Computed values

Compound, System, Functional, Remark, Open-circuit longitudinal sound velocity along the c axis [km s⁻¹]
wurtzite GaN with 25% Mg and 25% Hf on the cation sublattice, "fully relaxed Ga24Mg12Hf12N48 supercell, one special quasi-random structure", DFT-r2SCAN, not checked against measurements, 5.86